{"compound": "SiH₂I₂* on Ni/Si-terminated NiSi(111) bearing 1.9 pre-adsorbed N,N′-dimethylacetamidinate (Me-amd) ligands per nm²", "system": "1.54 nm² cell, Me-amd: N,N'-dimethylacetamidinate", "method": "rev-vdW-DF2", "remark": "a pose with a barely broken bond is lower; an adsorbed state may be short-lived; it may split as it lands; the search may have missed a lower arrangement of the layer", "longest I-Si bond length within the adsorbate [Å]": 2.50, "Si-H bond length within the adsorbate [Å]": 1.48}
{"compound": "rutile GeO₂ (P42/mnm) with Ce at 4.17% of the Ge positions and a dopant density of 1.5 × 10²¹ /cm³", "system": "periodic neutral dopants, r2SCAN lattice of the undoped material, dopant site symmetry mmm, SOC not included", "method": "TASK on r2SCAN geometries", "remark": "not checked against measurements; another form is close in energy, and other methods may prefer it", "dopant scattering potential for electrons (rms matrix element times cell volume, between states 0.73 Å⁻¹ apart and 1.54 eV from the band edge) [eV Å³]": 10}
{"compound": "clean Rh(111)", "system": "band of the symmetric N-H stretch of NH2 bonded to two Rh (2 modes per cell) at the reacting site after the step N2H4 → NH2* + NH2* (N2H4 dissociates at its N-N bond), 1.0 nm² surface cell", "method": "GGA-PBEsol", "remark": "such values missed their lab check in r2SCAN+rVV10; the product may have lower forms", "harmonic wavenumber (intensity-weighted mean) [cm-1]": 3311}
{"compound": "reconstructed variant of F-bearing amorphous Al₂O₃", "system": "one impact of a neutral 15 eV Ar atom, 0° incidence, targeted 0.1 Å from the highest atom, which is F, passing 0.07 Å from F 1.3 Å over the top and 0.98 Å from Al level with the top, 0 K slab, z positive into the surface from the host's highest atom", "method": "r2SCAN molecular dynamics", "remark": "one trajectory, not a mean; a learned potential made the glass", "distance from the projectile to its nearest atom (at 1.3 fs) [Å]": 3.24, "distance from the projectile to its nearest atom (at 8.9 fs) [Å]": 2.59, "distance from the projectile to its nearest atom (at 16.7 fs) [Å]": 1.98, "distance from the projectile to its nearest atom (at 24 fs) [Å]": 1.68, "distance from the projectile to its nearest atom (at 28 fs) [Å]": 1.75, "distance from the projectile to its nearest atom (at 63.1 fs) [Å]": 3.28}
{"compound": "hydroxylated m-ZrO₂(1̄11) surface bearing 2.3 terminal and 2.3 bridging OH plus 2.3 H₂O per nm²", "system": "reaction O-H* + Ti(NMe2)4 → O-Ti(NMe2)3* + HNMe2 (first ligand exchange), 1.33 nm² supercell", "method": "transition-state theory on rev-vdW-DF2//r2SCAN+rVV10", "remark": "r2SCAN+rVV10 missed its lab check on barriers; a barrierless path may exist; a lower path may exist", "log10 of the rate constant of crossing the barrier in s⁻¹ (from the adsorbed state, 100 °C)": 11.7, "log10 of the rate constant of crossing the barrier in s⁻¹ (from the adsorbed state, 200 °C)": 11.9, "log10 of the rate constant of crossing the barrier in s⁻¹ (from the adsorbed state, 300 °C)": 12.0, "log10 of the rate constant of crossing the barrier in s⁻¹ (from the adsorbed state, 400 °C)": 12.1}
{"compound": "Ti", "space_group": "P63/mmc", "system": "free-standing 5.1 nm thick (0001) film, 22 atomic layers, 300 K, current along [11-20], by projection on atomic spheres", "method": "r²SCAN", "remark": "magnetic here, unlike the bulk, perhaps spuriously; functionals differ widely on its moments", "share of the ballistic conductance (layer 1 from the top) [%]": 4.1, "share of the ballistic conductance (layer 2 from the top) [%]": 4.2, "share of the ballistic conductance (layer 3 from the top) [%]": 4.6, "share of the ballistic conductance (layer 4 from the top) [%]": 4.3, "share of the ballistic conductance (layer 5 from the top) [%]": 4.8, "share of the ballistic conductance (layer 6 from the top) [%]": 4.7}
{"compound": "MoCp2Cl2 adsorbed on Mo(110) precovered with 6.8 Cl per nm²", "system": "supercell area of 1.75 nm²", "method": "r2SCAN+rVV10//rev-vdW-DF2", "remark": "the same calculation in rev-vdW-DF2 missed its lab check on clean surfaces; an adsorbed state may be short-lived", "adsorption energy (negative if bound) [eV]": -1.70}
{"compound": "B1 BaO with 4 substitutional Ca on the Ba sublattice per 16-formula-unit supercell", "system": "single quasirandom supercell, lattice fixed at its zero-stress parameters, P1 symmetry, a ≤ b ≤ c in pseudocubic notation, single-domain state at 0 K", "method": "r2SCAN+rVV10 with PBEsol's Born charges and ε∞", "remark": "not checked against measurements; the cell is polar, so this may be a frozen ferroelectric's response", "permittivity between fields of ±1 MV/cm (along a)": 56.6, "polarization induced by 1 MV/cm (along a, in the stiffer sense) [μC/cm²]": 4.03, "energy density stored at 1 MV/cm (along a, in the stiffer sense) [J/cm³]": 1.91, "polarization induced by 1 MV/cm (along a, in the softer sense) [μC/cm²]": 5.81, "energy density stored at 1 MV/cm (along a, in the softer sense) [J/cm³]": 3.06}